Simulation summary

antiparallel HfSe2 bilayer at the midpoint of the sliding path from AbC AcB to AbC BaC, εxx = εyy = +2%, atomic planes listed from the bottom, A/B/C for anions and a/b/c for cations | rev-vdW-DF2 (remark: not checked against measurements; sensitive to the choice of valence shells) | relative energy ΔE (reference: AbC AcB stacking) 13.64 meV per unit cell | vertical separation between the closest atomic planes of neighboring layers 3.206 Å
antiparallel bilayer of SnS2 on HfS2 midway between AbC AcB and AbC BaC stacking, bottom-up stacking notation, uppercase anions, strained into a commensurate 1×1 cell | HSE06-D3(BJ) on r2SCAN+rVV10 geometries (remark: not checked against measurements; sensitive to the layer spacing, which this method didn't relax) | relative energy ΔE (reference: AbC AcB stacking) 26.99 meV per unit cell
an antiparallel bilayer of PtSe2 midway between AbC AcB and AbC BaC stacking, sites lettered from the bottom, anions in capitals | r2SCAN+rVV10 (remark: not checked against measurements) | relative energy ΔE (reference: AbC AcB stacking) 25.08 meV per unit cell | vertical separation between the closest atomic planes of neighboring layers 3.125 Å
an antiparallel bilayer of SnSe2 on ZrSe2 in AbC BaC stacking, sites lettered from the bottom, anions in capitals, strained to a common lattice | rev-vdW-DF2 (remark: not checked against measurements; sensitive to the choice of valence shells) | relative energy ΔE (reference: AbC AcB stacking) 15.72 meV per unit cell | vertical separation between the closest atomic planes of neighboring layers 3.086 Å